Simulation summary

[PBEsol] GaNiLa (space group No. 194), neutral point defect Va(Ni), 24-atom cell, chemical potentials of the pure elements: ΔEf = 1.19 eV
[r2SCAN] Ti₃NSe (space group No. 63), point defect Te(Se), site fraction 1/6: density of states within about 0.4 eV of the Fermi energy = 0.613 states/eV per atom
[LDA] Co6NiCu3 (space group P3m1), Pd substituting for Cu (site 1 of 3), 16.7% Pd: density of states within about 0.4 eV of the Fermi energy = 1.095 states/eV per atom, spin polarization near the Fermi level = -50.17 %, net magnetic moment of the simulation cell (spin only) = 19.59 Bohr magnetons, maximum site-projected spin moment = 1.649 Bohr magnetons
[PBEsol] TiZr₂Mg (space group No. 123), (110) slab, 4.3-Å-thick slab: surface energy σ = 1.51 J m⁻²
[N12] Al₁₀Cu₂Pt₃ (space group No. 139): density of states within about 0.4 eV of the Fermi energy = 0.349 states/eV per atom
[vdW-DF2] ZrBr₂I₂ (space group No. 2), neutral point defect Cuᵢ, supercell of 30 atoms: net magnetic moment of the simulation cell (spin only) = 0.999 Bohr magnetons, maximum site-projected spin moment = 0.296 Bohr magnetons
[r2SCAN] HfGeO₄ (space group No. 88), point defect As(O), site fraction 1/16: energy of substitution = 8.27 eV
[MACE-MPA-0 (machine-learned potential)] MnTaTe₂, neutral point defect Va(Mn) in a sheet, 32-atom cell, chemical potentials of the pure elements: ΔEf = 0.26 eV
[r2SCAN] IrZr₃N (space group No. 63), neutral point defect Va(Ir), supercell of 30 atoms: density of states within about 0.4 eV of the Fermi energy = 0.611 states/eV per atom
[HSE06] Ta4WTiC6 (space group P3m1), Hf substituting for Ta (site 2 of 4), 1 in 16 (remark: doubtful: it includes the strain energy of another functional's geometry): energy of substitution = -0.59 eV
[LDA] GaPdU (space group No. 189), (101̄0) slab, 5.9-Å-thick slab: density of states within about 0.2 eV of the Fermi energy = 2.839 states/eV per atom, spin polarization near the Fermi level = 73.98 %, maximum site-projected spin moment = 2.300 Bohr magnetons
[HSE06] Cu₄Au₈Ba (space group No. 12), neutral point defect Au(Cu), supercell of 26 atoms (remark: doubtful): density of states within about 0.4 eV of the Fermi energy = 0.198 states/eV per atom
[LDA] MgMnRhPt (space group F-43m), (110) surface, 4.3 Å film: density of states within about 0.2 eV of the Fermi energy = 0.831 states/eV per atom, spin polarization near the Fermi level = 42.94 %, maximum site-projected spin moment = 3.387 Bohr magnetons
[r2SCAN] Cr₈V₃Ti (space group No. 115): density of states within about 0.4 eV of the Fermi energy = 0.965 states/eV per atom, energy relative to the composition-weighted average of TiCr₂ and VCr₂ in their Fd3̄m forms = -5.726 meV/atom
[r2SCAN] VSi₂O₆ (space group No. 15), (001) slab, 10.0-Å-thick slab: electron work function = 7.03 eV
[PET-OMat-S (machine-learned potential)] FeLiCl₄ (space group No. 82), (100) slab, 5.6-Å-thick slab: surface energy σ = 0.07 J m⁻²
[HSE06] Ga₂O₃ (space group No. 60), (100) slab, 14.7-Å-thick slab: calculated minimum vertical band gap = 4.130 eV; vs measured: bulk Ga2O3 (β, C2/m): smallest direct gap = 4.9 eV (ARPES)
[PBEsol] Sn2Ge3Se2Te3 (space group R3m): min. optical phonon freq. at Γ (imag. as negative) = 27.95 cm⁻¹
[TM] Al₃Ga₅N₄P₄ (space group No. 160), neutral point defect Oᵢ, supercell of 48 atoms: calculated energy separation between the highest filled and lowest empty states = 0.000 eV
[vdW-DF-C09] ZnZrSc₄ (space group No. 123), (110) slab, 6.8-Å-thick slab: density of states within about 0.2 eV of the Fermi energy = 1.888 states/eV per atom
[PBEsol] Ni₂YbP₂ (space group No. 139), (100) slab, 5.8-Å-thick slab: density of states within about 0.2 eV of the Fermi energy = 1.570 states/eV per atom
[r2SCAN] Ti₃SnO₇ (space group No. 11), point defect Ag(Sn), site fraction 1/4 (remark: doubtful): net magnetic moment of the simulation cell (spin only) = 1 Bohr magnetons
[SevenNet-0 (machine-learned potential)] TaFeMg₂O₆ (space group No. 146) (remark: not the ground state): incompressibility = 154 GPa
[PET-MAD-S 1.6 (machine-learned potential)] RhY₃Ge₃ (space group No. 2), neutral point defect Ge(Rh), 28-atom cell, chemical potentials of the pure elements: ΔEf = 1.42 eV
[PBEsol] AlFe₄Hf₅ (space group No. 123), point defect Zr(Hf) (site 1 of 3), site fraction 1/20: length of lattice vector a = 3.119 Å, unit-cell parameter c = 16.05 Å, average nearest-neighbor distance at the 8-coordinate dopant site = 2.701 Å, change in cell volume per atom = 0.151 %
[PET-OMat-S (machine-learned potential)] α-GaAgO₂, point defect Sb(Ag), site fraction 1/7: energy of substitution = 0.33 eV
[r2SCAN] L1₂-ordered AgPt₃, (311) slab, 4.8-Å-thick slab: avg. NN distance rNN = 2.596 Å, distance between the top and bottom atomic planes of the slab = 3.320 Å, shortest interatomic distance = 2.532 Å
[MS-B86bl] SnFe₃Hf₂ (space group No. 194): magnetic moment = 0.70 μB/atom
[vdW-DF2] AlSc₄Mg₃ (space group No. 123), (110) slab, 12.3-Å-thick slab: electron work function = 4.00 eV
[HSE06] AuPdBa₄ (space group No. 15), (001) slab, 12.7-Å-thick slab: calculated E_gap = 0.00 eV
[PBEsol] RhNi₅Pt₄Co₄ (space group No. 6): density of states within about 0.4 eV of the Fermi energy = 1.312 states/eV per atom, spin polarization near the Fermi level = -50.11 %, maximum site-projected spin moment = 1.798 Bohr magnetons, energy relative to the composition-weighted average of Co₂Pt₂Ni₃ and Co₂Pt₂Rh₃ in their R3m forms = 1.575 meV/atom
[HSE06] Ag₃PS₃ (space group No. 161): calculated E_gap = 2.12 eV